Simulation summary

4H-SiC in P63mc, Cl on C's site next to interstitial O, 4H polytype, charge -1, on the C site with 4 Si at 1.89 Å, atom: O with 3 Si at 1.69 to 1.95 Å, part of the defect | r²SCAN | Bader charge of O (ground state) -1.68 e
dissociation step *CHCCCO → *CHCC + *CO on the (100) facet of Ir | r2SCAN+rVV10//rev-vdW-DF2 (remark: not checked against measurements) | reaction energy (each species adsorbed separately) -0.78 eV
reaction MoCp(CO)2(NO)* → MoCp(CO)(NO)* + CO* on Mo(110) precovered with 9.1 CO per nm², slab cell with a surface area of 1.75 nm² | harmonic transition-state theory on rev-vdW-DF2 (remark: this method missed its lab check on clean surfaces' barriers; the barrier may be too high, as the path starts above the reactants' lowest state; any barrier to entering the layer is left out; may be too fast, as any rise to the separated fragments isn't counted) | log10 of the reaction probability per collision from the gas (300 °C, if the layer doesn't block it) 0.0
α-AlF3(01-12), 5c site, ligand transfer F* + NbCl5 → Cl* + NbFCl4, which hands Cl to a top Al atom (originally bonded to 5 F), 1.92 nm² slab cell | rev-vdW-DF2//r2SCAN+rVV10 (remark: not checked against measurements) | adsorption energy before reaction (negative if bound) -1.42 eV
TaC in Fm-3m, bound Ar–vacancy pair, with the vacancy on the C site, | PBEsol on rescaled r2SCAN geometries (remark: not checked against measurements; the small cell strains the interstitial, raising its energy) | log10 of the vacancies per host atom needed to trap half of the Ar (100 °C) -64.8 | log10 of the vacancies per host atom needed to trap half of the Ar (400 °C) -35.6 | log10 of the vacancies per host atom needed to trap half of the Ar (800 °C) -22.0
hydroxylated α-Al2O3(0001) surface with 15.3 bridging OH groups per nm², band of the umbrella of CH3 bonded to C (2 modes per cell) at the reacting site after the step Ru(dmbd)(CO)3 → Ru(dmbd)(CO)2* + CO (dmbd = 2,3-dimethylbutadiene), 1.4 nm² per periodic cell | rev-vdW-DF2 (remark: such values missed their lab check in r2SCAN+rVV10; the product may have lower forms) | harmonic wavenumber (intensity-weighted mean) 1365 cm-1
ZrAl3 in I4/mmm, suspended (101)-oriented film, 1.22 nm in thickness,, D023, 25 atomic planes, Al on top and bottom, termination cut 0.49 Å over the next Al layer, 300 K, j ∥ [1-1-1] | r²SCAN (remark: not checked against measurements) | ballistic conductance per width (Fermi level shifted by -0.2 eV) 4.54 G₀/nm | ballistic conductance per width (Fermi level shifted by -0.1 eV) 4.62 G₀/nm | ballistic conductance per width (Fermi level shifted by +0.1 eV) 4.00 G₀/nm | ballistic conductance per width (Fermi level shifted by +0.2 eV) 4.05 G₀/nm
quartz (SiO2) in P3221, substitutional Tc impurity at the Si site (Tc_Si), charge +1, spin 1, about C2 symmetry, nucleus: O with 1 Si at 1.66 Å and 1 Tc at 1.80 Å, 1.8 Å from the atom with the most spin, mean of 2 alike | PBEsol on HSE06 geometries | isotropic ¹⁷O hyperfine coupling a -3.63 MHz | axial ¹⁷O hyperfine coupling b (A∥ = a + 2b) 5.88 MHz | quadrupole coupling eQVzz/h of ¹⁷O -4.58 MHz | net spin on the atom (in its Voronoi cell) 0.147 electrons
amorphous In-Zn oxide (In:Zn = 1:5), O atom (bonded to 4 Zn; 3.07 Å from the defect) at an O vacancy (charge 0; the missing O was bonded to 4 Zn; nearest metals Zn at 1.6 Å, Zn at 1.7 Å, Zn at 1.8 Å, Zn at 2.5 Å and In at 3.0 Å) | r²SCAN (remark: such values missed their lab check; a learned potential made the glass; it may ionize in a larger cell) | quadrupole coupling C_Q of ¹⁷O 4.06 MHz | field-gradient asymmetry η 0.63
CH3C(O)CHC(CH2)O* → CH3CCHC(CH2)O* + O* on the Ni/Si-terminated NiSi(010) surface (lattice parameters b < a < c) | optB88-vdW//rev-vdW-DF2 (remark: not checked against measurements) | reaction energy (each species adsorbed separately) -0.78 eV
amorphous oxide with a metal composition of In:Ga:Zn = 10:1:1, H atom (of a hydroxyl; nearest O at 0.979 and 1.93 Å; its O has Zn at 2.00 Å (which has 5 O), In at 2.26 Å (6 O), In at 2.33 Å (6 O)) at an O vacancy holding two H (charge +2; as one H on metal and a hydroxyl; the missing O was bonded to 3 In and 1 Ga; nearest metals Ga at 1.8 Å, In at 2.2 Å, In at 2.5 Å, In at 2.8 Å and In at 3.6 Å) | HSE06 on r2SCAN geometries (remark: such values missed their lab check, which had only other elements; a learned potential made the glass; includes a lasting rearrangement of the glass) | quadrupole coupling C_Q of ²H 0.252 MHz | field-gradient asymmetry η 0.04
interstitial O in amorphous In-Ga-Zn oxide (In:Ga:Zn = 3:1:1), at a site where it rests at charge 0 as a peroxide ion, with O bonded to Zn at 1.99 Å, In at 2.18 Å, and O bonded to In at 2.15 Å, In at 2.24 Å, In at 2.64 Å | DD-PBE0 (remark: a learned potential made the glass; not checked against measurements, and a related check on crystals missed; one site in one model; includes a lasting rearrangement of the glass) | transition level below conduction band (0/-2) 0.82 eV | transition level above valence band (0/-2) 2.15 eV
clean Si0.25Ge0.75(001) (2 × 1), band of the rock of PH2 bonded to Si (one mode per cell) at the reacting site after the step PH3(g) → PH2* + H* (at the two atoms of one dimer (bare Si and bare Si)), 2.5 nm² per periodic cell | r2SCAN+rVV10 (remark: the product may have lower forms) | harmonic wavenumber 690 cm-1 | harmonic wavenumber with D in place of H 509 cm-1
bond-breaking step CH3CH(CH3)OH* → CH3C(CH3)OH* + H* on oxygen-precovered ruthenium (0001), 9.8 O nm⁻², slab cell with a surface area of 1.02 nm² | harmonic transition-state theory on rev-vdW-DF2 (remark: this method missed its lab check on clean surfaces' barriers; the barrier may be too high, as the path starts above the reactants' lowest state; the barrier may be too low, as DFT didn't follow the whole path; may be too fast, as any rise to the separated fragments isn't counted) | log10 of the forward rate constant in s⁻¹ (200 °C) -2.2 | log10 of the forward rate constant in s⁻¹ (300 °C) 0.5 | log10 of the forward rate constant in s⁻¹ (400 °C) 2.4 | log10 of the reaction probability per collision from the gas (300 °C, if the layer doesn't block it) -5.8
Si(110), with one H on each top Si atom, etch step (*Si)(*SiH)2Si• + CF4(g) → (*Si)(*SiH)2SiF + CF3(g) (the dangling bond taking F from CF4), 1.25 nm² cell | r2SCAN+rVV10 | Si-F distance at the transition state (a bond that the reaction forms) 2.05 Å | F-C distance at the transition state (a bond that the reaction breaks) 1.71 Å | lower bound on the transition state's imaginary frequency 685 cm-1
ZnGaInO4 in P2/m, defect pair of a substitutional N impurity at the O site and a substitutional N impurity at the O site (N_O–N_O), Ga and Zn ordered in rows, charge -1, spin 1/2, on the O site with 2 Ga and 2 Zn at a mean 2.03 Å and the O site with 2 Ga and 2 Zn at a mean 2.03 Å, about C1 symmetry, nucleus: Ga with 2 N at 1.87 to 1.94 Å and 2 O at 1.90 to 1.98 Å, 1.94 Å from the atom with the most spin | PBEsol on HSE06 geometries (remark: the isotropic part lacks core polarization) | isotropic ⁶⁹Ga hyperfine coupling a -95.1 MHz | axial ⁶⁹Ga hyperfine coupling b (A∥ = a + 2b) -0.75 MHz
Al8SbAs7 in F-43m, substitutional Ta impurity at the Al site (Ta_Al), ordered-alloy host, Wyckoff position 16e, coordinated by 4 As atoms (mean bond length 2.48 Å) | DD-RSH-CAM | lowest stable charge 0.00 e
MoH2(ads) → MoH(ads) + H(ads) on tetragonal MoSi2(110) (Mo/Si termination) | rev-vdW-DF2 (remark: this method missed its lab check) | activation barrier from the adsorbed reactant 0.97 eV
Si nitride Si-N bond cleavage by OH⁻ (Si(OH)3-NH2 cluster, aqueous phase), associative pathway, 2 additional explicit waters, etchant concentration 1 mol/L | PBE0-D3(BJ)/SMD//B3LYP-D4 (remark: this method missed its lab check) | Gibbs energy of the third intermediate relative to the separated reactants (adduct, 25 °C) -5.1 kJ/mol | Gibbs energy of the fourth transition state relative to the separated reactants (Si-N breaks, 25 °C) -0.9 kJ/mol | Gibbs energy of the product complex relative to the separated reactants (25 °C) -62.9 kJ/mol
AlTi2C in P63/mmc, substitutional Be impurity at the C site (Be_C) | PBEsol on r2SCAN geometries (remark: not checked against measurements) | solution energy (against bulk Be and diamond) 4.37 eV
bare Rh(111), band of the symmetric Rh-N stretch of N bonded to two C and two Rh (mixed with the motion of the slab's own bonds; one mode per cell) at the reacting site before the step NMe2* + H* → HNMe2 (earlier: HNMe2 dissociates at a bond to H), 1.0 nm² cell | rev-vdW-DF2 (remark: not checked against measurements) | infrared intensity (per cell, field normal to the surface) 1.1 km/mol
solid Al2(NHtBu)2(NMe2)4, molecular crystal, SG P21/c, 2 f.u./primitive cell | PBE0-D4//rev-vdW-DF2 (remark: the same calculation in rev-vdW-DF2 missed its lab check on differences between like compounds; melting and decomposition are ignored; this method overstates metal-organics' vapor pressures, on average over tenfold) | log10 of the vapor pressure in Pa (25 °C) -0.6 | log10 of the vapor pressure in Pa (125 °C) 4.0 | log10 of the vapor pressure in Pa (175 °C) 5.5 | log10 of the vapor pressure in Pa (225 °C) 6.7 | sublimation temperature at a vapor pressure of 1 Torr 350 K
gas-phase abstraction Mo(PhEt)2 + CH3 → Mo(cyclo[C(CH2CH2)CHCHCHCHCH])(PhEt) + CH4, PhEt: ethylbenzene | PW6B95-D3(BJ)//ωB97X-D3(BJ) (remark: the same calculation in ωB97M-V missed its lab check on transition metals' reaction enthalpies) | reaction enthalpy at 298 K -20.6 kJ/mol
non-crystalline In-Ga oxide of metal composition In:Ga = 2:1, O atom (neighbours Ga at 2.08 Å (which has 5 O), In at 2.17 Å (4 O), In at 2.25 Å (5 O), In at 2.32 Å (6 O); 3.05 Å from the defect) at an O vacancy (charge +2; the missing O was bonded to 3 In; nearest metals In at 2.3 Å, In at 2.6 Å, Ga at 2.9 Å, In at 3.3 Å and Ga at 3.4 Å), 1 eV broadening, energies calibrated against the measured ZnO peak | r2SCAN with a full core hole (remark: such values missed their lab check; a learned potential made the glass) | onset of the O K-edge absorption (where the cross-section reaches 0.25 Mb) 530.73 eV | centroid of the O K-edge absorption (over 528 to 548 eV) 538.04 eV | peak energy of the O K-edge absorption (1st of 3 peaks) 532.3 eV | peak energy of the O K-edge absorption (2nd of 3 peaks) 534.3 eV | peak energy of the O K-edge absorption (3rd of 3 peaks) 539.5 eV